DFT (r2SCAN) run on ZrZnNi4 (space group F-43m), at 2.5 GPa (remark: without LO-TO splitting) finished: highest Γ-point phonon frequency = 396 cm-1